Compound  System  Functional  Remark  log10 of the uptake rate ratio of W(110) to Si3N4 at 150 °C  log10 of the uptake rate ratio of W(110) to Si3N4 at 250 °C  log10 of the uptake rate ratio of W(110) to Si3N4 at 350 °C
bare W(110) versus amorphous Si3N4 with surface densities of 4.3 nm⁻² NH2 and 4.3 nm⁻² NH  initial uptake of tetrakis(tert-butoxo)hafnium after the inhibitor 3-hexyne (100 Pa; a layer with a one-molecule gap in each cell wherever it stays), precursor at 10 Pa  transition-state theory on rev-vdW-DF2//r2SCAN+rVV10 (no better than guessing on published processes)  this method missed its lab check on sticking probabilities; first steps on ideal surfaces, not a film's selectivity; one patch of a glass that a learned potential made; the slab has a lower form; this approach missed its lab check on selectivity; uptake on W(110) is rough  -9.6  -7.8  -6.6